According to r²SCAN+rVV10, Na2InSn in P4/mmm has an integrated solar absorptance A$_{sol}$ of an optically flat surface of 24 %, a plasmonic quality factor −ε$_{1}$/ε$_{2}$ at 633 nm of 3.37, a reflectivity R(λ = 633 nm) of 66 %, a daylight transmittance at a film thickness of 10 nm of 56 % and a polarised reflectance contrast ΔR at 633 nm of 77 points.
At the r²SCAN level, Zr2Ni3Si4 in Cmce shows an integrated solar absorptance A$_{sol}$ of an optically flat surface of 47 %, a plasmonic quality factor −ε$_{1}$/ε$_{2}$ at 633 nm of 0.00, a reflectivity R(λ = 633 nm) of 49 %, a daylight transmittance at a film thickness of 10 nm of 26 %, a polarised reflectance contrast ΔR at 633 nm of 4 points and a plasma frequency anisotropy ω$_{p}$,mid/ω$_{p}$,max along the principal axes of 0.92.
At the r²SCAN level, KTa$_{2}$Nb$_{2}$O$_{6}$ in P4/mmm shows an integrated solar absorptance A$_{sol}$ of an optically flat surface of 62 % and a daylight transmittance at a film thickness of 200 nm of 0.0 %.
According to r²SCAN+rVV10, SrAu$_{2}$ in Imma has an integrated solar absorptance A$_{sol}$ of an optically flat surface of 46 %, a plasmonic quality factor −ε$_{1}$/ε$_{2}$ at 633 nm of 0.00, a reflectivity R(λ = 633 nm) of 42 %, a daylight transmittance at a film thickness of 10 nm of 33 % and a polarised reflectance contrast ΔR at 633 nm of 29 points.